Simulation summary

Ba-Au-Ga compound Ba₄Au₃Ga (Pmm2) / r2SCAN meta-GGA / shear modulus 11.3 GPa / Young's modulus 30.2 GPa / Poisson ratio 0.33 / density 7.35 g/cm³ / hydrostatic bulk modulus 29.5 GPa / universal anisotropy index 0.22